DFT results

Formula  System  Method  Remark  Result
the reaction [CH3][N]1[SiH]2[N]([CH3])[C]12[CH3]* → cyclo[C(CH3)N(CH3)SiHN(CH3)]* on Ir(111)  -  optB88-vdW//rev-vdW-DF2  the same calculation in rev-vdW-DF2 missed its lab check; a pose with a barely broken bond is lower; it probably has a faster way to split; further bonds break past the saddle  activation energy from the adsorbed reactant 0.38 eV
reaction Ru(tmm)* → Ru(CH2C(CH)CH2)* + H* on Ru/Si-terminated CsCl-type RuSi(110)  tmm: trimethylenemethane  RPBE//rev-vdW-DF2  -  activation energy from the adsorbed reactant 1.24 eV
BH3* → BH2* + H* on Mo(110) precovered with 8.0 O/nm²  lateral cell area: 1.12 nm²  optB88-vdW//rev-vdW-DF2  the same calculation in rev-vdW-DF2 missed its lab check on clean surfaces' barriers; the layer rearranges into a higher form than its reference, and a lower one may exist  activation energy from the adsorbed reactant 0.29 eV
CH3C(C)C(CH)(CH3)O* dissociation to CH3C(C)C(C)(CH3)O* + H* at the (0001) surface of ruthenium  -  rev-vdW-DF2  this method missed its lab check  activation energy from the adsorbed reactant 0.27 eV
dissociation of Al(CH3CH(CH2)CH3)2(Me-amd)* into Al(CH3CH(CH2)CH3)(Me-amd)* and CH3CH(CH2)CH3* on Al/Ir-terminated IrAl(110)  Me-amd: N,N'-dimethylacetamidinate  r2SCAN+rVV10//rev-vdW-DF2  the same calculation in rev-vdW-DF2 missed its lab check  activation energy from the adsorbed reactant 0.34 eV; transition-state energy referenced to the vapour-phase reactant -2.34 eV
decomposition of the ZnCl adsorbate to Zn and Cl adatoms on rhodium (111)  -  r2SCAN+rVV10//rev-vdW-DF2  the same calculation in rev-vdW-DF2 missed its lab check; the slab's lower magnetic state isn't used  activation energy from the adsorbed reactant 0.19 eV
SiClN(CH3)2(a) → N(CH3)2(a) + SiCl(a) on the Si-terminated (111) surface of TiSi2 with the C54 structure  -  r2SCAN+rVV10//rev-vdW-DF2  the same calculation in rev-vdW-DF2 missed its lab check  activation energy from the adsorbed reactant 0.61 eV
the reaction Ta(NH)Cl* → Ta(HCl)N* on N-terminated ε-TaN(10-11)  -  r2SCAN+rVV10//rev-vdW-DF2  the same calculation in rev-vdW-DF2 missed its lab check; only an estimate, as no saddle converged  activation energy from the adsorbed reactant 2.83 eV
splitting of chemisorbed SiBr3CH3 into adsorbed SiBr2CH3 and a bromine adatom on Si-terminated TaSi2(10-12)  -  RPBE//rev-vdW-DF2  the reactant is unbound in this method, so this means little  activation energy from the adsorbed reactant 0.66 eV
MoOCl4* → MoCl4* + O* on the Si-terminated (10-11) surface of hexagonal MoSi2  -  rev-vdW-DF2  this method missed its lab check; it probably has a faster way to split; only an estimate, as no saddle converged; further bonds break past the saddle  activation energy from the adsorbed reactant 0.63 eV; transition-state energy referenced to the vapour-phase reactant -2.63 eV
on Cu(111), the step SiHOC(CH3)(CHC(CH3)(O))(a) → acac(a) + SiH(a)  acac: acetylacetonate  RPBE//rev-vdW-DF2  -  activation energy from the adsorbed reactant 0.76 eV
dissociation of adsorbed MoO2(NH3) into adsorbed MoO(NH3) and O on Mo/N-terminated β-Mo2N(001)  -  optB88-vdW//rev-vdW-DF2  the same calculation in rev-vdW-DF2 missed its lab check  activation energy from the adsorbed reactant 1.43 eV
CH3I* → CH3* + I* step on the Si-terminated IrSi(011) slab (axes b < a < c)  -  RPBE//rev-vdW-DF2  -  activation energy from the adsorbed reactant 0.67 eV; transition-state energy referenced to the vapour-phase reactant 0.69 eV
C2H5* → CH3CH* + H* on the Al-terminated θ-CuAl2(001) surface  -  rev-vdW-DF2  this method missed its lab check  activation energy from the adsorbed reactant 1.47 eV
surface reaction TiI3* → TiI2* + I* on the Al-terminated γ-TiAl(110) surface  -  RPBE//rev-vdW-DF2  may include the slab's own magnetism  activation energy from the adsorbed reactant 0.13 eV
dissociation of adsorbed Al(C2H5)Br2 into adsorbed AlBr2 and C2H5 on the Al-terminated Al3Ta(110) surface  -  r2SCAN+rVV10//rev-vdW-DF2  the same calculation in rev-vdW-DF2 missed its lab check; the saddle is mainly another motion than the bond's breaking  activation energy from the adsorbed reactant 0.68 eV; transition-state energy referenced to the vapour-phase reactant -1.60 eV
the reaction CH3C(CH)OH* → CH3C(CH)O* + H* on Si-terminated NiSi2(111)  -  r2SCAN+rVV10//rev-vdW-DF2  the same calculation in rev-vdW-DF2 missed its lab check  activation energy from the adsorbed reactant 0.85 eV
splitting of chemisorbed HN(CH3)2 into adsorbed N(CH3)2 and a hydrogen adatom on Si-terminated Mo3Si(110)  -  RPBE//rev-vdW-DF2  -  activation energy from the adsorbed reactant 1.23 eV; transition-state energy referenced to the vapour-phase reactant 0.85 eV
the reaction Ti(NH3)Cl4* → TiCl4* + NH3* on N/Ti-terminated TiN(100)  -  optB88-vdW//rev-vdW-DF2  the same calculation in rev-vdW-DF2 missed its lab check; only an estimate, as no saddle converged  activation energy from the adsorbed reactant 0.89 eV
reaction Sc(MeCp)2* → Sc(cyclo[C(CH2)CHCHCHCH])(MeCp)* + H* on Al/Sc-terminated Al3Sc(111)  -  RPBE//rev-vdW-DF2  -  activation energy from the adsorbed reactant 1.21 eV
reaction H2* → 2 H* on Ni/Si-terminated NiSi(111) precovered with 2.6 Si per nm²  lateral cell area: 1.16 nm²  rev-vdW-DF2  this method missed its lab check on clean surfaces' barriers  activation energy from the adsorbed reactant 0.50 eV; reverse reaction barrier with respect to separately adsorbed products 1.13 eV; transition-state energy referenced to the vapour-phase reactant 0.44 eV